DFT results

Compound, Space group, System, experiment, Theory, Result
Ga2PSb, P-4m2, -, -, PET-OMAD-S (machine-learned potential), modulus of rigidity (Hill average) 34.33 GPa; Hill Young's modulus E_H 86.70 GPa; single-crystal elastic constant C11 115.5 GPa; single-crystal elastic constant C12 22.23 GPa; single-crystal elastic constant C13 45.23 GPa; single-crystal elastic constant C33 92.13 GPa
V2CN, P-6m2, -, -, PET-OMat-S (machine-learned potential), "modulus of rigidity (Hill average) 86.96 GPa; Hill Young's modulus E_H 233.4 GPa; polycrystalline Poisson's ratio ν (Hill average) 0.342; longitudinal sound velocity v_l (polycrystalline) 8.436 km/s; speed of sound (shear waves, polycrystal) 4.131 km/s; Debye temperature (elastic) 632.4 K"
InGa2N3, P3m1, -, -, PET-OMAD-S (machine-learned potential), modulus of rigidity (Hill average) 74.78 GPa; Hill Young's modulus E_H 193.7 GPa; single-crystal elastic constant C11 271.8 GPa; single-crystal elastic constant C12 100.8 GPa; single-crystal elastic constant C13 86.90 GPa; single-crystal elastic constant C33 326.7 GPa
In2AlPSb2, I-4m2, -, -, PET-OMat-S (machine-learned potential), modulus of rigidity (Hill average) 24.32 GPa; Hill Young's modulus E_H 62.40 GPa; single-crystal elastic constant C11 88.18 GPa; single-crystal elastic constant C12 20.12 GPa; single-crystal elastic constant C13 36.53 GPa; single-crystal elastic constant C33 68.71 GPa
In2AlAs2Sb, I-4m2, -, -, MACE-MPA-0 (machine-learned potential), modulus of rigidity (Hill average) 22.61 GPa; Hill Young's modulus E_H 59.43 GPa; single-crystal elastic constant C11 87.14 GPa; single-crystal elastic constant C12 25.95 GPa; single-crystal elastic constant C13 45.15 GPa; single-crystal elastic constant C33 72.86 GPa
AgCuTi2, P3m1, -, -, EAM (force field), modulus of rigidity (Hill average) 33.75 GPa; Hill Young's modulus E_H 91.45 GPa; single-crystal elastic constant C11 148.1 GPa; single-crystal elastic constant C12 93.14 GPa; single-crystal elastic constant C13 70.47 GPa; single-crystal elastic constant C33 181.5 GPa
BeZnS2, P3m1, +3% biaxial strain in the (0001) plane, -, PBEsol, modulus of rigidity (Hill average) 41.61 GPa; Hill Young's modulus E_H 104.7 GPa; single-crystal elastic constant C11 120.8 GPa; single-crystal elastic constant C12 43.58 GPa; single-crystal elastic constant C13 38.03 GPa
w-boron nitride, -, -, "Knoop hardness 34 GPa (wurtzite (w-BN)); BN (cubic, F-43m): shear modulus 405 GPa (polycrystal, 298 K), Poisson's ratio 0.15; BN (hexagonal, P63/mmc): Young's modulus 84 GPa (ceramic)", PBEsol, "modulus of rigidity (Hill average) 389.6 GPa; Hill Young's modulus E_H 875.0 GPa; energy difference ΔE with respect to the zincblende phase 17.02 meV/atom; polycrystalline Poisson's ratio ν (Hill average) 0.123; hardness (Vickers, empirical estimate) 58.82 GPa"